Simulation summary

formula  symmetry  system  method  remark  result
tetragonal Ba₂SrTlO  P4/mmm  -  HSEsol  -  DOS within ~0.2 eV of E_F 0.507 states/eV per atom; G_H 22.32 GPa; modulus of elasticity (Hill average) 55.86 GPa; elastic stiffness coefficient c11 61.72 GPa; elastic stiffness coefficient c12 11.96 GPa; elastic stiffness coefficient c13 32.15 GPa
hexagonal HfMoN₂  P-6m2  -2.25% biaxial strain in the (10-10) plane  SCAN  -  DOS within ~0.2 eV of E_F 0.361 states/eV per atom
cubic Cr₂Co  Fd-3m  on the lattice of Cr2Ru  PBEsol  -  DOS within ~0.2 eV of E_F 1.109 states/eV per atom; spin polarization ratio near the Fermi energy -0.86 %; maximum local spin moment 0.718 Bohr magnetons
A15 V3Pt  Pm-3n  -  HSE06  -  DOS within ~0.2 eV of E_F 0.850 states/eV per atom
Nb3W2  C2/m  -  optB88-vdW  -  DOS within ~0.2 eV of E_F 0.737 states/eV per atom
tetragonal Ir₅CuAl₄  P4/mmm  -1.5% biaxial strain in the (001) plane  LDA  -  DOS within ~0.2 eV of E_F 0.281 states/eV per atom
hexagonal Hf₆Sb₂As  P-62m  -  HISS+SOC  -  DOS within ~0.2 eV of E_F 0.588 states/eV per atom
Ga4SbBi3  R3m  +3.38% shear strain between [1-100] and [0001]  PBEsol  -  DOS within ~0.2 eV of E_F 0.087 states/eV per atom; strain energy 2.194 meV per atom; shear stress 0.676 GPa
tetragonal La₅SbBi₄  I4/m  -2% uniaxial strain along [001]  r2SCAN  -  DOS within ~0.2 eV of E_F 0.078 states/eV per atom; strain energy 6.136 meV per atom; σ (uniaxial, tension positive) -2.698 GPa
monoclinic Ca₂La₂Pd₂CuAg  Cm  at 1.5 GPa  HSE12s+SOC  -  DOS within ~0.2 eV of E_F 0.572 states/eV per atom
trigonal TiW₂Se₄Te₂  P3m1  -  HSE06  -  DOS within ~0.2 eV of E_F 0.193 states/eV per atom
Sc2InS  R3m  +3.38% shear strain between [0001] and [1-100]  r2SCAN+rVV10  -  DOS within ~0.2 eV of E_F 0.509 states/eV per atom; Fermi velocity averaged over the Fermi surface 3.821 10⁵ m/s
hexagonal MgBi  P6₃/mmc  on the lattice of LiBi  r2SCAN  doubtful  DOS within ~0.2 eV of E_F 0.396 states/eV per atom
tetragonal CaNiCoC₂  I-4m2  -  HSE06  -  DOS within ~0.2 eV of E_F 0.348 states/eV per atom; G_H 58.78 GPa; modulus of elasticity (Hill average) 153.4 GPa; elastic stiffness coefficient c11 290.4 GPa; elastic stiffness coefficient c12 62.44 GPa; elastic stiffness coefficient c13 63.90 GPa
tetragonal TaRhAu  I4mm  -  revTPSS  -  DOS within ~0.2 eV of E_F 0.593 states/eV per atom; Fermi velocity averaged over the Fermi surface 3.521 10⁵ m/s
CsMoSO6  P312  -  WC  -  DOS within ~0.2 eV of E_F 0.233 states/eV per atom; spin polarization ratio near the Fermi energy 29.77 %; maximum local spin moment 0.348 Bohr magnetons